ordered Rb₂Al₁.₅In₁.₅ (space group Imm2) by HSE06 => Al–neighbour distance averaged over the 4 closest atoms 2.862 Å
Al₅AsGaP₅ (space group P1) by HSE06 => Al–neighbour distance averaged over the 4 closest atoms 2.386 Å
InGaAlB2Sb5 (space group Cm) by r2SCAN => Al–neighbour distance averaged over the 4 closest atoms 2.660 Å, B–neighbour distance averaged over the 4 closest atoms 2.359 Å
Al₄S₂SeTe (space group Cm) by r2SCAN+D3(BJ) => Al–neighbour distance averaged over the 4 closest atoms 2.468 Å
Al3GaTeSeS2 (space group Pm) by PBEsol => Al–neighbour distance averaged over the 4 closest atoms 2.434 Å
Al₃As₃In₃P₂Sb (space group Pmm2) by r2SCAN => Al–neighbour distance averaged over the 4 closest atoms 2.486 Å
AlGaIn₆S₂Se₆ (space group P1) by HSE06+D3 => Al–neighbour distance averaged over the 4 closest atoms 2.503 Å
Ag₂AlGaSe₆Zn₂ (space group P1) by HSE06 => Al–neighbour distance averaged over the 4 closest atoms 2.414 Å
Al₃InLa₄Zn₄ (space group Pm) by r2SCAN => Al–neighbour distance averaged over the 4 closest atoms 2.757 Å, In–neighbour distance averaged over the 4 closest atoms 2.824 Å
InAl3As2Sb2 (space group Cm) by r2SCAN => Al–neighbour distance averaged over the 4 closest atoms 2.585 Å
Al₂GaNi₆Y₆ (space group Immm) by r2SCAN => Al–neighbour distance averaged over the 4 closest atoms 2.519 Å
Ag₂Al₂STe₃ (space group C2) by HSE06 => Al–neighbour distance averaged over the 4 closest atoms 2.536 Å
Al₃As₅Ga₂InP (space group Cm) by r2SCAN => Al–neighbour distance averaged over the 4 closest atoms 2.452 Å, Ga–neighbour distance averaged over the 4 closest atoms 2.456 Å
CaLaAlS4 (space group P21/m) by HSE06 => Al–neighbour distance averaged over the 4 closest atoms 2.226 Å
InAlP2 (space group Cm) by r2SCAN => Al–neighbour distance averaged over the 4 closest atoms 2.394 Å
AlGaNiY (space group Cmc2₁) by r2SCAN => Al–neighbour distance averaged over the 4 closest atoms 2.492 Å
AlAu₆Ga₂Sr₃Zn₃ (space group F222) by r2SCAN => Al–neighbour distance averaged over the 4 closest atoms 2.572 Å
In4AlGa5As8Bi2 (space group C2) by r2SCAN => Al–neighbour distance averaged over the 4 closest atoms 2.595 Å, Ga–neighbour distance averaged over the 4 closest atoms 2.560 Å
Al₄As₅In₃P₂ (space group Cm) by HSE06 => Al–neighbour distance averaged over the 4 closest atoms 2.460 Å
AlAs₂Ga₃In₂P₄ (space group C2) by HSE06 => Al–neighbour distance averaged over the 4 closest atoms 2.394 Å, Ga–neighbour distance averaged over the 4 closest atoms 2.417 Å
Al₂As₂GaInSb₂ (space group Cm) by r2SCAN => Al–neighbour distance averaged over the 4 closest atoms 2.575 Å, Ga–neighbour distance averaged over the 4 closest atoms 2.597 Å
Al₃In₅P₂Sb₆ (space group Pm) by r2SCAN => Al–neighbour distance averaged over the 4 closest atoms 2.618 Å, In–neighbour distance averaged over the 4 closest atoms 2.766 Å